Computed values

Formula & Symmetry & Method & Result \\
\hline
TiSeS & P2/m & r²SCAN+rVV10 & states at the Fermi level 0.097 per eV per atom \\
CaPb2SnS4 & P2/m & r²SCAN+rVV10 & distance to the next valence band 2.39 eV \\